Formula, Space group, Theory, Result
Ac2FeSbO7, Imma, r2SCAN+U, "unsigned on-site spin magnetic moment (Fe, w/ SOC) 4.05 μ_B"
Ag₄TeF₁₀, I4/m, DFT (r2SCAN), "unsigned on-site spin magnetic moment (Ag, w/ SOC) 0.32 μ_B; total ms (with SOC) 1.94 μB per formula unit"
NpIn₂KCl₆, R3, r2SCAN+rVV10, "unsigned on-site spin magnetic moment (Np, w/ SOC) 3.54 μ_B; total ms (with SOC) 3.88 μB per formula unit"
Zn₃PuP₃, Cmcm, DFT (r2SCAN), "unsigned on-site spin magnetic moment (Pu, w/ SOC) 4.56 μ_B"
SnPt₅Mn, P4/mmm, DFT (r2SCAN), "unsigned on-site spin magnetic moment (Mn, w/ SOC) 4.05 μ_B; total ms (with SOC) 4.23 μB per formula unit"
SnEu₂Br₆, R3̄m, r2SCAN+rVV10, "unsigned on-site spin magnetic moment (Eu, w/ SOC) 6.85 μ_B; total ms (with SOC) 13.93 μB per formula unit"
EuCdSn, P63mc, DFT (r2SCAN), "unsigned on-site spin magnetic moment (Eu, w/ SOC) 6.85 μ_B; total ms (with SOC) 6.99 μB per formula unit"
MnAgTlI₄, I4̄, r2SCAN+U+rVV10, "unsigned on-site spin magnetic moment (Mn, w/ SOC) 4.56 μ_B"
YbNi3, R-3m, DFT (r2SCAN), "unsigned on-site spin magnetic moment (Yb, w/ SOC) 0.25 μ_B; total ms (with SOC) 1.29 μB per formula unit"
OsSr₃O₆, P1̄, DFT (r2SCAN), "unsigned on-site spin magnetic moment (Os, w/ SOC) 0.83 μ_B"
TiTe, P63/mmc, DFT (r2SCAN), "unsigned on-site spin magnetic moment (Ti, w/ SOC) 1.34 μ_B"
Ta6W5Fe, Immm, DFT (r2SCAN), "unsigned on-site spin magnetic moment (Fe, w/ SOC) 1.68 μ_B"